Calculated properties

| Formula | Symmetry | Case | lab value | Theory | Remark | Result |
|---|---|---|---|---|---|---|
| cadmium(II) selenide (CdSe) | Fm-3m, cubic | (110) facet, 4.0-Å-thick slab | - | PET-MAD-S 1.6 (machine-learned potential) | - | surface energy per unit area 0.39 J m-2 |
| rock salt strontium monoselenide | - | - | a = 6.24 Å (NaCl type), density 4.53 g/cm³ (rock-salt, calculated density) | DFT (PBEsol) | - | length of lattice vector a 6.204 Å; calculated density 4.633 g/cm3; average nearest-neighbour interatomic distance 3.102 Å; avg. distance from Sr to its 6 NNs 3.102 Å |
| ZrSnS4 | C2/m, monoclinic | nanosheet, 2L | - | HSEsol | - | calculated band-gap energy 0.97 eV |
| ordered YSc0.5In0.5N2 | R3m, rhombohedral | (11-20) facet, 6.7-Å-thick slab | - | DFT (PBEsol) | - | surface energy per unit area 2.03 J m-2 |
| LiAgCl2 | R-3m | - | - | DFT (PBE) | doubtful: it includes the strain energy of another functional's geometry | formation energy from the elements -1.11 eV atom⁻¹ |
| Al2PAs | R3m | (11-20) surface, 7.9 Å film | - | DFT-LDA | - | ionisation energy 5.73 eV |
| TiNbAlC | P63mc, hexagonal | (11-20) facet, 6.2-Å-thick slab | - | DFT (PBE) | - | calculated band-gap energy 0.00 eV |
| Si5C3SnGe | Cm, monoclinic | - | - | r2SCAN meta-GGA | - | calculated density 4.106 g/cm3; average nearest-neighbour interatomic distance 1.990 Å; length of lattice vector a 12.73 Å; lattice parameter b 3.187 Å; unit-cell parameter c 9.112 Å; lattice angle β of the conventional cell 126.4 deg |